First-principles data

formula  symmetry  system  method  remark  change in unrelaxed cleavage energy per Cl atom with respect to the pristine crystal [eV]  ideal cleavage strength (rigid separation) [GPa]  relative change in peak traction with respect to the pure crystal [%]
hexagonal tantalum mononitride  P-6m2  cleavage through a sheet of Cl on N sites in the (10-10) plane, WC-type structure, 2.95 Cl per nm² or 1 per 4 primitive cells of the plane, neutral cell, cut between atomic planes 1.70 Å apart, with N outermost on one side and Ta on the other  r²SCAN  not checked against measurements; r2SCAN probably overstates the clean faces' magnetism  -5.17  50.3  -20.1